Computed values

When monoclinic Ni2Co3RuSi4 [P2/m] is calculated with r2SCAN, the D(E) averaged from about 0.4 eV below to about 0.4 eV above EF is 0.596 states/eV per atom. We ran AM05 on FeNiGe [P-62m] and found that its net magnetization is 0.72 Bohr magnetons per atom. We ran HSE06 on a (100) slab of tetragonal Ca4BiTe2Br [I4/mmm] (9.4 Å film) and found that its electron affinity is 2.33 eV. We ran HSE06 on a neutral Cu-on-Si antisite in Cu2MnSiS4 [I-42m] (32-atom cell) and found that its theoretical largest energy gap near the Fermi level is 1.466 eV, its theoretical ε(lowest unoccupied) − ε(highest occupied) is 0.000 eV, its M_tot per cell is 17 Bohr magnetons and its maximum site-projected spin moment is 4.433 Bohr magnetons. We ran HSE06 on a neutral missing cadmium atom (v_Cd) in rhombohedral CdHgSeTe [R3m] (28-atom cell) and found that its theoretical largest energy gap near the Fermi level is 0.232 eV and its theoretical ε(lowest unoccupied) − ε(highest occupied) is 0.000 eV. When a (110) slab of cubic TiV2Mo [F-43m] (6.5 Å film) is calculated with r2SCAN, the surface formation energy is 2.43 J m⁻². We ran r2SCAN on a (100) slab of tetragonal CaY2As2 [P4/mbm] (3.9 Å film) and found that its D(E) averaged from about 0.2 eV below to about 0.2 eV above EF is 1.308 states/eV per atom. We ran HSEsol on hexagonal WMoCrC3 [P-6] and found that its D(E) averaged from about 0.4 eV below to about 0.4 eV above EF is 0.172 states/eV per atom. When rhombohedral Co2Ni4Al9 [R3] is calculated with MEAM (force field), the transverse wave speed cT in a polycrystalline solid is 3.466 km s⁻¹ and the θD from elastic constants is 478.5 K. When a neutral missing arsenic atom (v_As) in orthorhombic Ga3AlP3As [Pmm2] (32-atom cell) is calculated with SCAN, the M_tot per cell is 0.926 Bohr magnetons and the maximum site-projected spin moment is 0.113 Bohr magnetons. When a (100) slab of orthorhombic CoIn2 [Fddd] (6.4 Å film) is calculated with HISS (remark: doubtful: it includes the strain energy of another functional's geometry), the surface formation energy is -0.45 J m⁻². We ran PBEsol on rhombohedral KCrSeTe [R3m] and found that its θD from elastic constants is 253.1 K. We ran MVS on the (100) surface of Cr3Al4 [I4/mmm] (6.0 Å film) (remark: doubtful: the cells may be in different spin or electronic states, so their differences needn't come from the stated change) and found that its net magnetization is 0.53 Bohr magnetons per atom. When a selenium atom occupying a tellurium lattice site (Se_Te) in hexagonal Sc6CrTe2 [P-62m] (1 in 6) is calculated with HSE06, the D(E) averaged from about 0.4 eV below to about 0.4 eV above EF is 0.548 states/eV per atom. We ran HSE06 on hexagonal PbS [P63/mmc] and found that its theoretical smallest direct gap is 0.209 eV. Measurements on PbS (rocksalt, Fm-3m) find a smallest direct gap of 0.41 eV (300 K). We ran HSE06 on a hafnium atom occupying an yttrium lattice site (Hf_Y) in trigonal YNiIn [P31m] (1 in 9) and found that its substitutional energy is 0.50 eV.